Calculated properties

At the HSE06 (partly with r²SCAN force constants) + T-matrix and Boltzmann transport level, Li_i in elemental silicon (charge state +1, free-carrier scattering neglected, defect concentration 1 × 10²⁰ cm⁻³) (remark: the same calculation in r2SCAN missed its lab check on dopants that give free carriers) shows a relative reduction in κ_ph (300 K) of 16 % and an additional thermal resistivity at room temperature of 1.1 m K/kW.
According to r²SCAN+rVV10//rev-vdW-DF2, a CH3O adlayer on the Si-terminated PtSi(011) surface (axes b < a < c) (A = 1.58 nm²) (remark: not checked against measurements; the surface itself rearranges; at best metastable in rev-vdW-DF2; may be far too high, as forms that rebuild the surface were set aside) has an adlayer energy of formation normalized per adsorbate, 8.9 adsorbates per nm², reference gases CH4, H2O and H2 of 0.12 eV.
At the optB88-vdW//PBE0-D3(BJ) level, the gas-phase reaction Al(CH3CH(CH2)CH3)2(N(CH3)2) → Al(CH3CH(CH2)CH3)(N(CH3)2)(CH3) + CH3CHCH2 (remark: not checked against measurements) shows a Δ_rH(298 K) of 72.1 kJ/mol.
At the PBE0-D3(BJ)//ωB97X-D3(BJ) level, the electron-attachment-induced cleavage of vapor-phase FeF2(CO)4 into neutral FeF(CO)4 and the atomic fluorine anion (remark: not checked against measurements; the double hybrid and the other functionals disagree; a ground state's spin is unsure) shows a thermochemical onset at 0 K of -0.13 eV.
At the a collision-limit estimate on r²SCAN-D4//PBE0-D3(BJ) level, the gas-phase reaction BMe2(nBu) → BMe2 + nBu (remark: not checked against measurements) shows an upper-bound log10 k(p→∞) at 200 °C, with k in s⁻¹ of -22.3, an upper-bound log10 k(p→∞) at 300 °C, with k in s⁻¹ of -14.9 and an upper-bound log10 k(p→∞) at 400 °C, with k in s⁻¹ of -9.7.
According to harmonic transition-state theory on optB88-vdW//rev-vdW-DF2, the reaction Ni(CO)4* → Ni(CO)3* + CO* on Al/Ni-terminated NiAl(110) precovered with 5.3 CH3 per nm² (A = 0.94 nm²) (remark: the same calculation in rev-vdW-DF2 missed its lab check on clean surfaces' barriers; counts from the reactant's rearranged layer; the top may be too high, as its layer is in a higher form than the reactant's; any barrier to entering the layer is left out; may be too fast, as any rise to the separated fragments isn't counted) has a common logarithm of the reaction probability per surface collision from the gas phase at 300 °C, layer blocking not included of -2.5.
According to DFT-HSE06, an O vacancy near the interface of SiO2 on Si(001) (0.0 Å into the Si from interface 1, total charge +1, reaction: Si-H-Si → Si-Si + H on a nearby anion) (remark: one path at one site in one model; not checked against measurements) has an E_FS − E_IS of 0.28 eV.
According to PBEsol ΔSCF on r²SCAN+rVV10 geometries, an S atom (bonded to H and C, and to 2 W of the surface) of intact adsorbed MeSH on pristine W(110) (adsorbed at a surface density of 0.88 × 10¹⁴ per cm²) (remark: not checked against measurements; at best metastable, as a reacted form is lower) has a core-level S 2p3/2 binding-energy shift (relative to S bonded to H and C in gaseous MeSH, after adding the adsorbate-free surface's work function) of -0.40 eV.
According to r²SCAN+rVV10, polar orthorhombic HfO2 with both Si substitution (6.25% of cation sites) and uncompensated O-site vacancies (3.12% of O sites) (zero external stress, random alloy modelled by one Hf30Si2O62 SQS) has an effective coordination number of Si of 5.4, an average bond distance of Si to its bonded neighbors of 1.797 Å, an effective coordination number of Hf of 6.4, an average bond distance of Hf to its bonded neighbors of 2.122 Å, an effective coordination number of O of 3.2 and an average bond distance of O to its bonded neighbors of 2.083 Å.
At the DFT-HSE06 level, isolated sodium adatom on an unsupported 2H-MoS2 monolayer (remark: a shallow level, mostly set by the cell's size; depends on the cell's size; such values missed their lab check) shows a transition level ε(+1/0) measured from the VBM of 1.76 eV, a transition level ε(+1/0) measured down from the CBM of 0.46 eV and a vacuum-referenced (+1/0) charge transition level of -4.61 eV.
At the LAK ΔSCF on r²SCAN geometries level, an O atom (bonded to 3 Hf at 2.15 to 2.20 Å and 1 Ru at 2.17 Å; 2.2 Å into the amorphous HfO2 from the electrode's outer plane) in a stack of pair of Ru(0001) electrodes separated by amorphous HfO2 (remark: atoms' shifts narrowly missed their lab check; one small model of the interface; the stack has a lower, rebuilt form; the oxide's binding energies are probably too high) shows an O 1s core-electron binding energy (CEBE) from the Fermi level, with one-line calibration to experiment of 530.16 eV.
According to DFT-r2SCAN, the O interstitial at the NiSi2(111)/3C-SiC(111) coincidence interface with both sides Si-terminated (solute coverage 1 atom per 1.13 nm², 9:13 coincidence cell, 13.9° rotation, SiC strained 2.9% and 2.9%) (remark: not checked against measurements; an idealized interface, with no sites tried inside the SiC; the conductor would break within itself first) has a free-surface segregation energy from an interstitial site in bulk NiSi2 (negative if bound), solute on the NiSi2 fracture surface of -1.42 eV.
At the rev-vdW-DF2 level, CH3CH(CH3)NC(CH3)NC(CH3)2O adsorbed on the Cu(111) surface shows a shortest interfacial N–Cu bond, adsorbate N to surface Cu of 1.96 Å, a shortest interfacial O–Cu bond, adsorbate O to surface Cu of 1.98 Å, a maximum C–C bond distance in the adsorbate of 1.53 Å, a max. C-N bond length (adsorbate) of 1.49 Å and a r(C–O) within the adsorbate of 1.43 Å.
At the r²SCAN+rVV10 level, one Rh atom on free-standing monolayer graphene with a pore from four removed atoms (one C and its three nearest neighbours) edged by 6 atoms each bearing one H (transition state for permeation through the layer) shows a distance from the sheet's mid-plane of 0.31 Å, a net Bader charge of Rh of 0.24 e, a m_Hirshfeld(Rh) of 0.08 μ_B, a net spin moment of 1 μ_B, a minimum Rh–H distance of 1.86 Å and a minimum Rh–C distance of 1.99 Å.
At the DFT-r2SCAN level, a nearest-neighbor H_i–F_O pair in zircon-type ZrSiO4 (charge -1, C1 symmetry, local vibrational mode: the 2nd highest of 4, a bend or wag of H across its bond to Si) (remark: a nearby empty level may soften the modes too much) shows a harmonic wavenumber ν̃ of 1344 cm^-1 and an ω_harm (¹⁶O → ¹⁸O at a nearby O) of 1343 cm^-1.
According to a collision-limit estimate on ωB97M(2)//PBE0-D3(BJ), the gas-phase reaction Al(iPrCp)3 → Al(iPrCp)2 + iPrCp (remark: not checked against measurements) has an upper-bound log10 k(p→∞) at 200 °C, with k in s⁻¹ of -8.9, an upper-bound log10 k(p→∞) at 300 °C, with k in s⁻¹ of -3.5 and an upper-bound log10 k(p→∞) at 400 °C, with k in s⁻¹ of 0.3.
According to HSE06 on r²SCAN geometries, an O atom (bonded to 4 In; to 3 In without the defect; 2.96 Å from the defect) at an O vacancy holding one H (charge -1; as H on metal; the missing O was bonded to 3 In; nearest metals In at 2.1 Å, In at 2.4 Å, In at 2.5 Å, In at 3.2 Å and In at 3.6 Å) in amorphous In2O3 (remark: such values missed their lab check; a learned potential made the glass; it may ionize in a larger cell; metals trap two of the electrons, and in HSE06 such forms are almost never as stable as charge +1; includes a lasting rearrangement of the glass) has a ¹⁷O C_Q of -4.53 MHz.
At the r²SCAN ΔSCF on r²SCAN+rVV10 geometries level, a C atom (in C2H6In; bonded to 3 H and In; one of 2 alike) of reacted InMe3 (split into C2H6In (on O) and CH3 (on Al)) on amorphous Al2O3 with 7.2 OH groups/nm² (adsorbed at a surface density of 0.90 × 10¹⁴ per cm²) (remark: its lab check passed, but had no case like this; one small patch, and a learned potential made the glass; the surface is metastable, as it has a lower form; other products may be lower) shows a C 1s core-electron binding energy (CEBE) from the adsorbate-free substrate's vacuum level on a scale anchored to one measured line of 288.51 eV.
At the HSE06 on r²SCAN+rVV10 geometries level, monoclinic (P21/c) HfO2 (clamped to the polar phase's (111) plane at +2% biaxial strain, in its own lowest orientation) (remark: not checked against measurements) shows a calculated band gap of 5.91 eV.
According to rev-vdW-DF2, the reaction HCOOH* → CHOH* + O* on Mo(110) precovered with 7.1 F per nm² (1.12 nm² cell) (remark: this method missed its lab check on clean surfaces' barriers; the layer rearranges into a higher form than its reference, and a lower one may exist; the barrier may be too high, as the path starts above the reactants' lowest state) has an activation barrier relative to the adsorbed reactant of 0.45 eV and an E_a,rev (from separately adsorbed products) of 1.13 eV.
At the ωB97X-D3(BJ) level, gaseous InCl(NMe2)⁺ (singlet, in loosely held pieces, cation of: chloro(dimethylamido)indium) shows a zero-point energy E_ZP of 2.294 eV.
At the DFT-r2SCAN level, a nearest-neighbor V_Zr–Nb_Zr pair in baddeleyite (zirconium(IV) oxide) (in the lowest-lying minimum on its diffusion path) (remark: a rival form or path lies close; not checked against measurements) shows a minimum eigenvalue of the elastic dipole tensor P(q = -3), electron chemical potential at the VBM (positive for a defect that expands the host) of -2.6 eV, a P_2 (principal elastic dipole components ordered P_1 ≤ P_2 ≤ P_3, positive = expansive), q = -3, E_F = E_VBM of 0.0 eV and a P_1 in the -3 charge state for E_F = E_v (elastic dipole principal values ordered P_1 ≥ P_2 ≥ P_3, positive for dilatation of the crystal) of 12.7 eV.
At the DFT-HSE06 level, C_O in hafnium zirconate (Pc) (polar orthorhombic phase, Hf and Zr in alternate (001) planes, charge +3, spin 1/2, on the O site with 2 Hf and 2 Zr at a mean 2.19 Å, about C1 symmetry, nucleus: Zr with 6 O at 2.06 to 2.19 Å and 1 C at 2.32 Å, 2.32 Å from the atom with the most spin) (remark: the isotropic part is numerically unsure by about 3 MHz; the isotropic part lacks core polarization) shows an isotropic hyperfine parameter a for zirconium-91 of -3.18 MHz.
According to optB88-vdW//rev-vdW-DF2, AlBr(N(CH3)2)2 adsorbed on the Al termination of γ-TiAl(110) (remark: the same calculation in rev-vdW-DF2 missed its lab check) has a binding energy to the surface (negative if bound) of -2.91 eV and a formation energy relative to Al(s), HBr(g), CH4(g), NH3(g) and H2(g) of -1.03 eV.
According to r²SCAN on r²SCAN+rVV10 geometries, a C atom (in C9H24HfN3; bonded to 3 H and C; one of 3 alike) of the adsorbed product of the step N-H* + Hf(NEtMe)4 → N-Hf(NEtMe)3* + HNEtMe on NH2-functionalized α-cristobalite SiO2(101) (4.9 groups/nm²) (adsorbed at a surface density of 0.61 × 10¹⁴ per cm²) (remark: one of several forms of this termination; the surface is metastable, as it has a lower form; the product may have lower forms) has a ground-state partial charge on C from Bader analysis of -0.01 e, a Q_Bader of C (final state, incl. core-hole charge) of -1.14 e, a core-hole-induced increase in the adsorbate's Bader electron count (overestimates CT) of 0.06 and a range (max − min) of C 1s shifts over like atoms in the initial-state approximation of 0.14 eV.
According to r²SCAN ΔSCF on r²SCAN+rVV10 geometries, a surface O atom (bonded to Ga, and to Mo of the adsorbate; 0.1 Å below the adsorbate-free surface's top heavy atom) beside the adsorbed product of the step O-H* + MoO2Cl2 → O-MoO2Cl* + HCl on OH/H2O-terminated GaN(0001) (3:1, one adsorbate on each top Ga atom) (adsorbed at a surface density of 0.95 × 10¹⁴ per cm²) (remark: its lab check passed, but had no case like this; the slab has an unscreened polarization field; the surface is metastable, as it has a lower form; the slab's own field lowers the top's lines by roughly 0.2 eV against the substrate's; the product may have lower forms) has an O 1s core-electron binding energy (CEBE) from the adsorbate-free substrate's vacuum level on a scale anchored to one measured line of 535.07 eV.
At the HSE06 on r²SCAN geometries level, a Zn atom (bonded to 4 O; 3.30 Å from the defect) at an O vacancy holding two H (charge 0; as two H on metals; the missing O was bonded to 1 Ga and 3 Zn; nearest metals Zn at 2.0 Å, Zn at 2.1 Å, Ga at 2.6 Å, Zn at 2.8 Å and Zn at 3.3 Å) in amorphous 1:3:6 indium-gallium-zinc oxide (remark: such values missed their lab check; a learned potential made the glass) shows a ⁶⁷Zn NMR quadrupolar coupling parameter C_Q of 27.5 MHz.
According to r²SCAN+rVV10, the band of the rock of SiH3 bonded to Si (mixed with the motion of the slab's own bonds; 4 modes per cell) at the reacting site after the step Si2H6(g) → SiH3* + SiH3* (at the two atoms of one dimer (bare Si and bare Si)) on otherwise H-covered Si0.25Ge0.75(001)-2×1 (2.5 nm² cell) (remark: the product may have lower forms) has a minimum harmonic wavenumber among the band's modes of 511 cm^-1 and a highest harmonic normal-mode frequency within the band of 530 cm^-1.
According to ωB97M(2)//PBE0-D3(BJ), the gas-phase reaction BCl2I → BCl2 + I (remark: not checked against measurements) has a BDE_298 of 334.8 kJ/mol.
At the LAK on r²SCAN geometries level, an O atom (bonded to 2 Ga and 1 Zn; 3.76 Å from the defect) at interstitial H (charge -1; as a hydroxyl; nearest metals Ga at 2.4 Å, Zn at 2.4 Å, Ga at 2.7 Å, Ga at 2.9 Å and Ga at 2.9 Å) in amorphous GaZnO_x (Ga/Zn = 2/1) (remark: such values missed their lab check; a learned potential made the glass; metals trap two of the electrons, and in HSE06 such forms are almost never as stable as charge +1; includes a lasting rearrangement of the glass) shows a ¹⁷O C_Q of 4.88 MHz.
According to DFT-HSE06, interstitial C in zinc-blende GaAs (F-43m) (charge +1, spin 1/2, about C2v symmetry, nucleus: Ga with 1 C at 1.90 Å and 2 As at 2.36 Å, 1.9 Å from the atom with the most spin) (remark: the isotropic part lacks core polarization) has a ⁶⁹Ga A-tensor eigenvalue of least magnitude of -120 MHz, a middle principal value of A(⁶⁹Ga) by magnitude of -121 MHz and a principal value of A(⁶⁹Ga) with the greatest magnitude of -125 MHz.
At the DFT-r2SCAN level, an O atom (bonded to 1 In, 1 Ga and 1 Zn; 2.87 Å from the defect) at an O vacancy holding one H (charge -1; as H on metal; the missing O was bonded to 2 In and 1 Ga; nearest metals In at 1.9 Å, Ga at 1.9 Å, In at 2.1 Å, Zn at 3.9 Å and Zn at 3.9 Å) in amorphous InGaZnO4 of low density (5.53 g/cm³) (remark: not checked against measurements; a learned potential made the glass; metals trap two of the electrons, and in HSE06 such forms are almost never as stable as charge +1; without the cell's charged background, about 0.2 eV higher per unit of positive charge; with the core hole its sign may differ) shows an O 1s binding energy shift in the initial-state approximation, relative to the O mean in the pristine film of 0.16 eV and an O 1s binding energy shift in the initial-state approximation, relative to the same atom without the defect of -0.14 eV.